Computed values

Compound & Space group & System & Theory & Calculated largest gap near E$_F$ [eV] & Calculated energy separation between the highest filled and lowest empty states [eV] & Pair binding energy (negative = bound) [eV] \\
\hline
triclinic Al$_{11}$RhO$_{18}$ & P-1, No. 2 & far pair & HSE & 4.579 & 4.579 & -0.052 \\